WHfSi (Ima2) was studied in PET-OMat-S (machine-learned potential), where its lowest optical phonon at the zone centre (negative if imaginary) equals 87.17 cm⁻¹.
Within r2SCAN+rVV10, ZnCu₂Mg₃O₆ (Pm) is found to have a net moment of 0.0 μB/atom.
Within r²SCAN, AuRb₃Cl₂ (I4/mmm) is found to have a hole mass (harmonic mean over directions) of 1.060 m_e.
Within r²SCAN, Ga2Al2P3As (R3m) is found to have a lowest optical phonon at the zone centre (negative if imaginary) of 66.72 cm⁻¹, a mean lattice thermal conductivity at 300 K of 41.80 W/(m K), a lattice thermal conductivity across the c axis at 300 K of 46.91 W/(m K), a lattice thermal conductivity along the c axis at 300 K of 31.58 W/(m K) and a mean lattice thermal conductivity at 300 K with a single isotope of each element of 42.87 W/(m K).
HBiS₂ (C2/m) was studied in r2SCAN+D3(BJ), where its energy of formation equals -0.4 eV/atom.
Within B3PW91, LaAcCs₂Se₃S (Pm) (remark: doubtful: it includes the strain energy of another functional's geometry) is found to have an energy of mixing from Cs2AcLaS4 and Cs2AcLaSe4 in the P2/m structure of 5.354 meV/atom.
Within PBEsol, BaGaBi (P3m1) is found to have a shear modulus (Hill average) of 19.37 GPa, a Young's modulus (Hill average) of 49.26 GPa, an elastic constant C11 of 66.34 GPa, an elastic constant C12 of 20.44 GPa and an elastic constant C13 of 26.99 GPa.
Within PBEsol, Ag3VS2Se2 (Cmm2) (on the lattice of Na3VS2Se2) (remark: doubtful) is found to have a mean electronic relative permittivity of 4.232 and a long-wavelength refractive index (mean over directions) of 2.057.
Pt₂Hf (Cmcm) was studied in PBEsol, where its bulk modulus equals 211 GPa.
Within PBEsol, InAlAu₄Sc₆ (I4/mmm) is found to have a density of states within about 0.4 eV of the Fermi level of 0.760 states/eV per atom, a shear modulus (Hill average) of 37.98 GPa, a Young's modulus (Hill average) of 101.2 GPa, an elastic constant C11 of 169.4 GPa, an elastic constant C12 of 45.64 GPa and an elastic constant C13 of 87.86 GPa.
Within PET-MAD-S 1.6 (machine-learned potential), Nb₂Ta₂C₃ (R3m) is found to have a bulk modulus of 243 GPa.
Within DD-RSH-CAM, RuK₂O₂Cl₄ (I4/mmm) is found to have a calculated smallest direct gap of 5.133 eV.
rocksalt PbTe was studied in PET-OMAD-S (machine-learned potential), where its longitudinal speed of sound in a polycrystal equals 2.816 km/s, its transverse speed of sound in a polycrystal equals 1.543 km/s and its elastic Debye temperature equals 159.0 K. In the lab, it shows a longitudinal speed of sound of 2807 m/s, a transverse speed of sound of 1610 m/s (300 K, ultrasonic pulse-echo) and a Debye temperature of 136 K (from elastic constants, ultrasonic wave velocity).
Cd₂Mg₄Te₃S₃ (P1) was studied in PET-OMAD-S+D3(BJ) (machine-learned potential), where its energy of formation equals -0.9 eV/atom.
CoTiSi (P6̄2m) (uniaxial [112̄0] strain of +1.2%) was studied in PBEsol, where its density of states within about 0.2 eV of the Fermi level equals 0.751 states/eV per atom, its energy relative to the unstrained cell equals 1.534 meV/atom and its uniaxial stress, positive in tension equals 2.993 GPa.
Within PBEsol, InNb₄C₂O (P6̄m2) is found to have a phonon-limited resistivity at 300 K of 36 μΩ cm.
La₂SeS₃ (Imm2) was studied in PBEsol, where its hole mass (harmonic mean over directions) equals 0.644 m_e, its shear modulus (Hill average) equals 19.43 GPa, its Young's modulus (Hill average) equals 51.95 GPa, its highest zone-centre vibration of the computed cell equals 385.3 cm⁻¹, its energy of mixing from LaSe2 and LaS2 in the Immm structure equals -17.26 meV/atom and its Poisson's ratio (Hill average) equals 0.337.
GaIn₃N₂SbP (Cm) was studied in PET-OMAD-S (machine-learned potential) (remark: without LO-TO splitting), where its top optical phonon equals 526 cm-1.
CaZr2Ir2 (I4/mmm) was studied in HSE06, where its volume equals 22 Å³/atom.
Within r2SCAN+rVV10, Mg₂Na₂SbAs (P4mm) (superlattice with a 1 + 1 repeat) is found to have a volume of 25 Å³/atom.
Within PET-OMat-S (machine-learned potential), AlGaNAs (P222₁) (under biaxial strain of +2% in the (010) plane) is found to have a volume of 17 Å³/atom.
RuFrF₆ (R3̄m) was studied in PBEsol, where its bulk modulus equals 12 GPa.
Y₂BaO₄ (Cmcm) was studied in r²SCAN, where its calculated band gap equals 3.4 eV.
Within r²SCAN, IrNiRu₂Sr₂As₄ (C222) (under biaxial strain of -2.4% in the (010) plane) is found to have a longest distance from Ru to its first shell of neighbours of 2.403 Å and a strain normal to the (010) plane of 3.121 %.